BN (space group F4̄3m), substitutional O impurity at the N site, charge 0, spin 1/2, about Td symmetry, nucleus: N with 4 B at 1.56 to 1.57 Å, 4.6 Å from the atom with the most spin, mean of 8 alike by HSE06 (remark: this charge is never the stable one; may not be the lowest state of this charge; not fully relaxed; the cell is far too small for this state) → isotropic ¹⁴N hyperfine coupling a 8.75 MHz, axial ¹⁴N hyperfine coupling b (A∥ = a + 2b) 0.01 MHz, quadrupole coupling eQVzz/h of ¹⁴N 0.02 MHz, net spin on the atom (in its Voronoi cell) 0.003 electrons, net s spin on the atom (in its PAW sphere) 0.003 electrons
monoclinic HfO₂, N–Al complex (N_O–Al_Hf), charge +1, spin 1/2, on the O site with 3 Hf at a mean 2.08 Å, about C1 symmetry, nucleus: N with 1 O at 1.37 Å, 1 Al at 1.88 Å and 1 Hf at 2.14 Å, part of the defect and with the most spin by HSE06 (remark: this charge is never the stable one) → isotropic ¹⁴N hyperfine coupling a 34.3 MHz, axial ¹⁴N hyperfine coupling b (A∥ = a + 2b) 41.0 MHz, quadrupole coupling eQVzz/h of ¹⁴N -6.01 MHz, field-gradient asymmetry η 0.82, net spin on the atom (in its Voronoi cell) 0.752 electrons, net s spin on the atom (in its PAW sphere) 0.022 electrons
β-Si₃N₄, C–C complex (C_N–C_N), charge -1, spin 1/2, on the N site with 3 Si at a mean 1.73 Å and the N site with 3 Si at a mean 1.73 Å, about C3h symmetry, nucleus: N with 3 Si at 1.70 to 1.74 Å, 2.89 Å from the atom with the most spin, mean of 3 alike by HSE06 (remark: this charge is never the stable one) → isotropic ¹⁴N hyperfine coupling a -2.41 MHz, axial ¹⁴N hyperfine coupling b (A∥ = a + 2b) 0.35 MHz, quadrupole coupling eQVzz/h of ¹⁴N -2.19 MHz, field-gradient asymmetry η 0.14, net spin on the atom (in its Voronoi cell) 0.002 electrons, net s spin on the atom (in its PAW sphere) -0.001 electrons
wurtzite ZnO, N in an interstitial position, charge +2, spin 1/2, about Cs symmetry, nucleus: N with 2 O at 1.33 to 1.36 Å and 1 Zn at 1.97 Å, part of the defect and with the most spin by DD-PBE0 on HSE06 geometries (remark: this charge is never the stable one) → isotropic ¹⁴N hyperfine coupling a 43.2 MHz, axial ¹⁴N hyperfine coupling b (A∥ = a + 2b) 40.9 MHz, quadrupole coupling eQVzz/h of ¹⁴N 5.07 MHz, net spin on the atom (in its Voronoi cell) 0.656 electrons